gas-phase ligand exchange Ti(N(CH3)2)4 + BCl3 → Ti(N(CH3)2)3Cl + BCl2N(CH3)2 by transition-state theory with Eckart tunneling on PBE0-D3(BJ)//ωB97X-D3(BJ) (remark: not checked against measurements; in ωB97M-V at 300 °C it's limited by collisions, so only an upper bound; overstated, as the saddle lies below the reactants) -> base-10 logarithm of the limiting high-pressure rate constant k∞ in cm³ molecule⁻¹ s⁻¹ at 100 °C -9.6, base-10 logarithm of the limiting high-pressure rate constant k∞ in cm³ molecule⁻¹ s⁻¹ at 200 °C -9.5, base-10 logarithm of the limiting high-pressure rate constant k∞ in cm³ molecule⁻¹ s⁻¹ at 300 °C -9.5, base-10 logarithm of the limiting high-pressure rate constant k∞ in cm³ molecule⁻¹ s⁻¹ at 400 °C -9.5
monoclinic HfO2 [P21/c], Nb on Hf's site next to Sc on Hf's site, charge -1, spin 1/2, about C1 symmetry, nucleus: O with 1 Nb at 2.04 Å and 2 Hf at 2.04 to 2.14 Å, 2.04 Å from the atom with the most spin by DD-PBE0 on HSE06 geometries -> isotropic hyperfine parameter a for ¹⁷O 2.30 MHz, anisotropic ¹⁷O hyperfine coupling constant b (A∥ = a + 2b) -3.68 MHz, ¹⁷O NQCC -1.46 MHz, spin density integrated over the atom's Voronoi cell 0.030 electrons
diamond(100)-(2×1), with one H on each dimer atom, after replacing 11.9 H per nm² by Br, 1.01 nm² cell by r2SCAN+rVV10 (remark: a rebuilt layer, which a real surface needn't reach; this method missed its lab check on level shifts) -> Ev of the slab's upper half relative to E_vac -4.92 eV, vacuum-referenced CBM projected on the upper half of the slab -4.46 eV
(0001) surface of β-Si3N4 bearing 6.0 NH2 and 6.0 NH per nm², with 6.0 NH2 per nm² replaced by Cl, one impact of a neutral 25 eV Ar atom, normal incidence, aimed 0.1 Å from the highest Si atom, on a line passing 1.00 Å from an Cl 1.7 Å above the top and 0.10 Å from an Si 0.1 Å below the top, slab at 0 K, depths below the host's highest atom, negative above it by r2SCAN molecular dynamics (remark: one trajectory, not a mean) -> kinetic energy (KE) of the bombarding particle after 1.2 fs 25.01 eV, kinetic energy (KE) of the bombarding particle after 7.1 fs 24.91 eV, kinetic energy (KE) of the bombarding particle after 13 fs 23.93 eV, kinetic energy (KE) of the bombarding particle after 19 fs 19.13 eV, kinetic energy (KE) of the bombarding particle after 24.2 fs 12.19 eV, kinetic energy (KE) of the bombarding particle after 27.1 fs 9.94 eV
amorphous gallium zinc oxide with an atomic Ga:Zn ratio of 5:1, O atom (bonded to 3 Ga; 3.23 Å from the defect) at an O vacancy holding one H (charge -1; as H on metal; the missing O was bonded to 2 Ga and 2 Zn; nearest metals Zn at 1.6 Å, Ga at 1.8 Å, Ga at 2.1 Å, Zn at 2.2 Å and Ga at 3.2 Å) by LAK on r2SCAN geometries (remark: such values missed their lab check; a learned potential made the glass; metals trap two of the electrons; the sign means little, as η is near 1) -> ¹⁷O quadrupole coupling constant (C_Q) -3.55 MHz
In-Ga-Zn oxide (amorphous, 5:1:3 metal atomic ratio), O atom (bonded to 2 In and 2 Zn; 2.46 Å from the defect) at an O vacancy (charge +2; the missing O was bonded to 1 In and 3 Zn; nearest metals Zn at 2.2 Å, In at 2.2 Å, Zn at 2.3 Å, Zn at 2.3 Å and In at 2.8 Å) by DFT (r2SCAN) (remark: such values missed their lab check; a learned potential made the glass) -> ¹⁷O quadrupole coupling constant (C_Q) 1.84 MHz, electric-field-gradient (EFG) asymmetry η 0.29
parallel GaS homobilayer undergoing a sliding-induced stacking transition from AbbA BccB to AbbA CaaC, +4% in-plane biaxial strain, sites labeled bottom to top, uppercase for anions and lowercase for cations by DFT (LDA) (remark: not checked against measurements; the LDA lacks long-range dispersion) -> interlayer binding energy 9.20 meV/Å²
amorphous In-Ga-Zn oxide (In:Ga:Zn = 1:4:1), O atom (neighbours Ga at 1.80 Å (which has 4 O), Ga at 1.85 Å (4 O), Ga at 1.93 Å (5 O)), defect-free, quenched sample 7, 1 eV broadening, energy scale calibrated to ZnO's measured peak by LAK with a full core hole on r2SCAN geometries (remark: such values missed their lab check; a learned potential made the glass) -> O K-edge absorption threshold (taken at a cross-section of 0.25 Mb) 533.15 eV, centre of gravity of the oxygen K-edge X-ray absorption spectrum over 528–548 eV 538.84 eV, O K-edge XAS peak position (1st of 2 peaks) 535.6 eV, energy position of oxygen K-edge XANES peak 2 of 2 543.9 eV